First-principles data

## SnSi2N4 (space group Imma)
GFN1-xTB (tight binding) results
effective mass of electrons: 0.22 m0

## TiNiSi4 (space group P4/mmm)
MACE-MPA-0 (machine-learned potential) results
single-crystal elastic constant C44: 89.95 GPa
Poisson's ratio νH in the Hill approximation: 0.276
longitudinal wave velocity of the polycrystalline aggregate: 7.517 km s⁻¹
speed of sound (shear waves, polycrystal): 4.183 km s⁻¹
θD from elastic constants: 564.0 K